{"compound": "β-Si3N4 (0001) facet functionalized with NH2 at 6.0/nm² and NH at 6.0/nm²", "system": "surface N atom (bonded to H and Si, and to Si of the adsorbate; accepting an H bond from N, donating an H bond to N; level with the adsorbate-free surface's top heavy atom) beside the adsorbed product of the step N-H* + SiPh(OMe)3 → N-SiPh(OMe)2* + MeOH, surface coverage 0.67 nm⁻²", "method": "r2SCAN on r2SCAN+rVV10 geometries", "remark": "the product may have lower forms", "Bader effective charge of nitrogen in the ground state [e]": -2.01, "Bader charge on core-ionised N, counting the hole's positive charge [e]": -1.59}
{"compound": "α-cristobalite SiO2(101) with 4.9 single silanols per nm²", "system": "N atom (in C6H20HfN3O3Sn; bonded to 2 C and Sn; one of 2 alike) of the adsorbed product of the step Hf-O-H* + Sn(NMe2)4 → Hf-O-Sn(NMe2)3* + HNMe2 (earlier: HfCl4 binds at O-H and loses Cl as HCl, then H2O replaces the grafted group's Cl with OH, releasing HCl (three times)), coverage 0.61 per nm²", "method": "r2SCAN on r2SCAN+rVV10 geometries", "remark": "the product may have lower forms", "Bader effective charge of nitrogen in the ground state [e]": -1.30, "Bader charge on core-ionised N, counting the hole's positive charge [e]": -1.18, "change in adsorbate Bader electron population from the ground state to the core-hole state (overestimates electron transfer)": 0.08, "difference between the highest and lowest initial-state N 1s shifts of like atoms [eV]": 0.15}
{"compound": "aluminum nitride", "system": "Sc-on-Al substitution, charge 0, atom: N with 4 Al at 1.91 to 1.93 Å, 3.0 Å from the defect", "method": "DFT-r2SCAN", "ground-state partial charge on nitrogen from Bader analysis [e]": -2.40, "Δq_Bader(N) relative to the pristine bulk [e]": 0.00}